1T-niobium(IV) selenide, shear strain of +3.6% between the [11-20] and [0001] directions | rVV10 | mean nearest-neighbour distance 2.637 Å | distance from selenium to the closest atom in its first coordination shell 2.637 Å | longest Se bond length in the first coordination shell 2.643 Å